Task: estimate the PBE+D3(BJ) result for a neutral O interstitial in TaMo3S8 (Pmm2) (24-atom cell).
Answer: largest displacement magnitude among host-lattice atoms 0.330 Å

Task: estimate the r2SCAN result for a neutral S interstitial (S_i) in Cd4SSe3 (P3m1, #156) (supercell size: 32 atoms).
Answer: largest displacement magnitude among host-lattice atoms 1.213 Å